Task: estimate the r²SCAN+rVV10 result for a (201)-oriented Ac₂MgSiN₄ surface (space group Pnma, orthorhombic).
Answer: semilocal electron affinity 1.82 eV and semilocal ionisation energy 2.97 eV

Q: What does r²SCAN+rVV10 give for a (0001)-oriented Bi₂GeS₄ surface (space group R3̄m, rhombohedral)?
A: The semilocal electron affinity is 5.13 eV and the semilocal ionisation energy is 5.92 eV.

Q: What does r²SCAN+rVV10 give for a (001)-oriented Bi₆MoO₉Cl₆ surface (space group P2₁/m, monoclinic)?
A: The semilocal electron affinity is 6.99 eV and the semilocal ionisation energy is 7.74 eV.

Q: What does r²SCAN+rVV10 give for the (001) surface of Cs2NaLi4SbTe2 (space group P4/nmm)?
A: The semilocal electron affinity is -0.16 eV and the semilocal ionisation energy is 1.18 eV.

Task: estimate the r²SCAN result for the (0001) surface of A-type Y2O3 (space group P-3m1).
Answer: semilocal electron affinity 1.76 eV and semilocal ionisation energy 6.44 eV
When Y2O3 (Ia-3) is measured, the electron affinity is 1.84 eV.

Task: estimate the r²SCAN+rVV10 result for a (100)-oriented Cs₃Li₂GeAsP₂ surface (space group Cmcm, orthorhombic).
Answer: semilocal electron affinity 1.84 eV and semilocal ionisation energy 2.99 eV

Task: estimate the r²SCAN result for a (201̄)-oriented La₄Y₂O₉ surface (space group C2/m, monoclinic) (remark: edges about 0.5 eV higher on a face of like energy).
Answer: semilocal electron affinity 1.51 eV and semilocal ionisation energy 5.86 eV

Task: estimate the r²SCAN+rVV10 result for the (100) surface of Sr3CaO4 (space group Pm-3m) (remark: from the mean of two faces 0.6 eV apart).
Answer: semilocal electron affinity 0.19 eV and semilocal ionisation energy 3.96 eV

Task: estimate the r²SCAN+rVV10 result for a (010)-oriented Ga₂AlSe₂S₂ surface (space group Pnnm, orthorhombic).
Answer: semilocal electron affinity 4.56 eV and semilocal ionisation energy 6.43 eV

Q: What does r²SCAN+rVV10 give for a (001)-oriented ReSb₅O₁₂(SO₄)₄ surface (space group P1, triclinic) (remark: from the mean of two unlike faces)?
A: The semilocal electron affinity is 7.75 eV and the semilocal ionisation energy is 9.64 eV.

Task: estimate the r²SCAN+rVV10 result for a (0001)-oriented TbH₂Cl surface (space group R3̄m, rhombohedral) (remark: 4f levels left out).
Answer: semilocal electron affinity 3.34 eV and semilocal ionisation energy 5.40 eV

Task: estimate the r²SCAN+rVV10 result for the (310) surface of Mg4CdTe5 (space group I4/m).
Answer: semilocal electron affinity 4.37 eV and semilocal ionisation energy 4.83 eV